{"formula": "lanthanum-doped Hf₀.₅Zr₀.₅O₂, monoclinic P21/c polymorph, 6.25% cation-site substitution, 1.56% of O sites vacant as compensation", "case": "zero external stress, random alloy modelled by one Hf₁₅Zr₁₅La₂O₆₃ SQS", "xc": "r2SCAN+rVV10", "remark": "not checked against measurements", "shortest edge of the pseudocubic cell [Å]": 5.127, "middle edge of the pseudocubic cell [Å]": 5.251, "longest edge of the pseudocubic cell [Å]": 5.280}
{"formula": "orthorhombic antipolar ZrO₂ (space group No. 61, Pbca) containing cerium on 6.25% of its cation sites", "case": "film constrained in plane to the (111) net of the polar phase, biaxially strained by -1%, own lowest-energy orientation, alloy modeled by one Zr₃₀Ce₂O₆₄ SQS", "xc": "r2SCAN+rVV10", "remark": "not checked against measurements", "shortest edge of the pseudocubic cell [Å]": 5.053, "middle edge of the pseudocubic cell [Å]": 5.090, "longest edge of the pseudocubic cell [Å]": 5.258}
{"formula": "O-deficient orthorhombic Pca2_1 HfO₂ with uncompensated vacancies on 1.56% of the O sites", "case": "clamping: polar-phase (001) plane at +2% biaxial strain, orientation: lowest in energy for this phase, cell: Hf₃₂O₆₃", "xc": "LDA", "remark": "not checked against measurements", "shortest edge of the pseudocubic cell [Å]": 4.907, "middle edge of the pseudocubic cell [Å]": 5.076, "longest edge of the pseudocubic cell [Å]": 5.285}
{"formula": "tetragonal (P42/nmc) HfO2 with N on 1.56% of the anion sites and F on 1.56% of the anion sites", "case": "unstrained Hf₃₂O₆₂NF supercell", "xc": "PBEsol", "remark": "not checked against measurements; the tetragonal cell is distorted, and is tetragonal only on average; the atoms moved further after the cell was relaxed, which leaves some stress", "shortest edge of the pseudocubic cell [Å]": 5.051, "middle edge of the pseudocubic cell [Å]": 5.051, "longest edge of the pseudocubic cell [Å]": 5.171}
{"formula": "calcium-doped ZrO₂, monoclinic P21/c polymorph, 3.12% cation-site substitution, 1.56% of O sites vacant as compensation", "case": "zero external stress, random alloy modelled by one Zr₃₁CaO₆₃ SQS", "xc": "HSE06", "remark": "not checked against measurements", "shortest edge of the pseudocubic cell [Å]": 5.160, "middle edge of the pseudocubic cell [Å]": 5.203, "longest edge of the pseudocubic cell [Å]": 5.330}
{"formula": "Fe-doped tetragonal (P42/nmc) ZrO₂ with Fe on 6.25% of cation sites and compensating vacancies on 1.56% of O sites", "case": "zero external stress, random alloy modelled by one Zr₃₀Fe₂O₆₃ SQS", "xc": "r2SCAN+rVV10", "remark": "not checked against measurements", "shortest edge of the pseudocubic cell [Å]": 5.076, "middle edge of the pseudocubic cell [Å]": 5.078, "longest edge of the pseudocubic cell [Å]": 5.186}
{"formula": "Ba-doped tetragonal (P42/nmc) Hf₀.₅Zr₀.₅O₂ with Ba on 6.25% of cation sites and compensating vacancies on 3.12% of O sites", "case": "zero external stress, random alloy modelled by one Hf₁₅Zr₁₅Ba₂O₆₂ SQS", "xc": "HSE06", "remark": "not checked against measurements; the tetragonal cell is distorted, and is tetragonal only on average", "shortest edge of the pseudocubic cell [Å]": 5.119, "middle edge of the pseudocubic cell [Å]": 5.141, "longest edge of the pseudocubic cell [Å]": 5.211}
{"formula": "HfO₂ with the monoclinic P21/c crystal structure", "case": "ε_xx = ε_yy = 0% referred to the polar phase's (111) plane, this phase's own lowest-energy orientation", "xc": "r2SCAN", "remark": "not checked against measurements; the monoclinic phase is strongly distorted", "shortest edge of the pseudocubic cell [Å]": 5.060, "middle edge of the pseudocubic cell [Å]": 5.172, "longest edge of the pseudocubic cell [Å]": 5.409}
{"formula": "(In,Nb)-codoped HfO₂ in the non-polar Pbcn phase, with In on 6.25% and Nb on 6.25% of cation sites", "case": "zero external stress, random alloy modelled by one Hf₂₈In₂Nb₂O₆₄ SQS", "xc": "PBEsol", "remark": "not checked against measurements", "shortest edge of the pseudocubic cell [Å]": 4.898, "middle edge of the pseudocubic cell [Å]": 5.197, "longest edge of the pseudocubic cell [Å]": 5.724}
{"formula": "antipolar orthorhombic (Pbca) ZrO₂ co-doped with 3.12 cat.% Ga and 3.12 cat.% Ta", "case": "zero external stress, random alloy modelled by one Zr₃₀GaTaO₆₄ SQS", "xc": "r2SCAN", "remark": "not checked against measurements", "shortest edge of the pseudocubic cell [Å]": 5.035, "middle edge of the pseudocubic cell [Å]": 5.087, "longest edge of the pseudocubic cell [Å]": 5.253}
{"formula": "orthorhombic antipolar ZrO₂ (space group No. 61, Pbca) containing silicon on 6.25% of its cation sites", "case": "film constrained in plane to the (111) net of the polar phase, biaxially strained by +1%, own lowest-energy orientation, alloy modeled by one Zr₃₀Si₂O₆₄ SQS", "xc": "r2SCAN", "remark": "not checked against measurements", "shortest edge of the pseudocubic cell [Å]": 5.076, "middle edge of the pseudocubic cell [Å]": 5.109, "longest edge of the pseudocubic cell [Å]": 5.266}
{"formula": "nonpolar Pbcn phase of HfO₂ with 3.12% cation-site Gd and 1.56% anion-site F substitution", "case": "zero external stress, random alloy modelled by one Hf₃₁GdO₆₃F SQS", "xc": "r2SCAN", "remark": "not checked against measurements", "shortest edge of the pseudocubic cell [Å]": 4.925, "middle edge of the pseudocubic cell [Å]": 5.232, "longest edge of the pseudocubic cell [Å]": 5.746}
{"formula": "monoclinic (P21/c) HfO2 with In on 3.12% of the cation sites and Ta on 3.12% of the cation sites", "case": "stress-free, one quasi-random Hf30InTaO64 cell", "xc": "LDA", "remark": "not checked against measurements", "shortest edge of the pseudocubic cell [Å]": 5.047, "middle edge of the pseudocubic cell [Å]": 5.141, "longest edge of the pseudocubic cell [Å]": 5.214}
{"formula": "antipolar orthorhombic (Pbca) ZrO2 with Sc on 6.25% of the cation sites and compensating vacancies on 1.56% of the O sites", "case": "clamped to the polar phase's (001) plane at -2% biaxial strain, in its own lowest orientation, one quasi-random Zr30Sc2O63 cell", "xc": "LDA", "remark": "not checked against measurements", "shortest edge of the pseudocubic cell [Å]": 4.915, "middle edge of the pseudocubic cell [Å]": 5.097, "longest edge of the pseudocubic cell [Å]": 5.213}
{"formula": "polar Pca2₁ phase of HfO₂ with 6.25 cat.% Ce", "case": "film constrained in plane to the (001) net of the polar phase, biaxially strained by -2%, own lowest-energy orientation, alloy modeled by one Hf₃₀Ce₂O₆₄ SQS", "xc": "r2SCAN+rVV10", "remark": "not checked against measurements", "shortest edge of the pseudocubic cell [Å]": 4.945, "middle edge of the pseudocubic cell [Å]": 5.147, "longest edge of the pseudocubic cell [Å]": 5.271}
{"formula": "monoclinic HfO₂ (P21/c) alloyed with Si at 12.5% of the metal sites", "case": "zero external stress, random alloy modelled by one Hf₂₈Si₄O₆₄ SQS", "xc": "r2SCAN+rVV10", "remark": "not checked against measurements; the monoclinic phase is strongly distorted", "shortest edge of the pseudocubic cell [Å]": 5.044, "middle edge of the pseudocubic cell [Å]": 5.062, "longest edge of the pseudocubic cell [Å]": 5.315}